LaPd6In [P4/mmm]
functional: SCAN+rVV10
calculated energy gap between occupied and unoccupied states: 0.000 eV

BiScSe4Tl2 [P2/m]
functional: PBEsol
calculated energy gap between occupied and unoccupied states: 0.105 eV

Li2PbF6 [R3]
functional: r2SCAN
calculated energy gap between occupied and unoccupied states: 4.138 eV

stannic sulfide (SnS2) [Fd-3m], tin-site molybdenum (MoSn), 1 out of 16
functional: vdW-DF-cx
calculated energy gap between occupied and unoccupied states: 0.193 eV